Within PBE+D3(BJ), SnGeSe2S2 (C2) (remark: doubtful: it includes the strain energy of another functional's geometry) is found to have an energy relative to the composition-weighted average of SnGeS4 and SnGeSe4 in their I-4 forms of 3.534 meV atom⁻¹.